Calculated properties

When the (010) facet of Ga2Co (Fddd, #70) (film thickness 4.3 Å) is calculated with DFT-HSE06 (remark: doubtful: it includes the strain energy of another functional's geometry), the surface energy is 1.5 J/m2.
When the neutral point defect N(i) in MoNb14Ta (P4/mmm, #123) (32-atom cell, μ_i = μ_i(pure element)) is calculated with GAM (remark: doubtful: it includes the strain energy of another functional's geometry), the formation energy is -1.0 eV.